Simulation summary

Q: What does LAK give for MnCoAs4 (P2/m) (+2% biaxial strain in the (001) plane)?
A: The density of states N(E) averaged over approximately EF ± 0.2 eV is 0.322 states/eV per atom, the spin polarization around the Fermi energy is -50.54 % and the largest local magnetic moment (spin contribution) is 2.317 μB.

Q: What does BLYP give for RuPdNi₂Ge₄ (Pm) (ε_biax = +0.5% in the (001) plane)?
A: The density of states N(E) averaged over approximately EF ± 0.2 eV is 0.531 states/eV per atom, the strain energy Es is 0.435 meV per atom and the mean biaxial stress (tension positive) is 0.779 GPa.

Q: What does PW91 give for HfZrTi2N4 (Cmmm) (+1.5% biaxial strain in the (001) plane)?
A: The density of states N(E) averaged over approximately EF ± 0.2 eV is 0.459 states/eV per atom, the strain energy Es is 7.688 meV per atom and the mean biaxial stress (tension positive) is 7.557 GPa.

Q: What does DFT-PBE give for IrPt2NiSi4 (Pm) (+3% biaxial strain in the (100) plane, other dimensions held)?
A: The density of states N(E) averaged over approximately EF ± 0.2 eV is 0.281 states/eV per atom.

Q: What does DFT-PBE give for Sr₂HfMnO₆ (P4/mmm) (uniaxial [001] strain of -1%) (remark: not the ground state; doubtful)?
A: The density of states N(E) averaged over approximately EF ± 0.2 eV is 0.161 states/eV per atom and the spin polarization around the Fermi energy is 73.23 %.

Q: What does DFT-PBEsol give for Ag₃CuNi₂Sn₂ (P4̄m2) (ε_biax = +0.8% in the (001) plane)?
A: The density of states N(E) averaged over approximately EF ± 0.2 eV is 0.434 states/eV per atom, the strain energy Es is 0.740 meV per atom and the mean biaxial stress (tension positive) is 0.439 GPa.

Q: What does PW91 give for AlBAsSb (R3m) (ε_biax = +1.5% in the (0001) plane)?
A: The density of states N(E) averaged over approximately EF ± 0.2 eV is 0.131 states/eV per atom.

Q: What does LDA (VWN) give for a 2D sheet of TiMoTe₄?
A: The density of states N(E) averaged over approximately EF ± 0.2 eV is 0.650 states/eV per atom.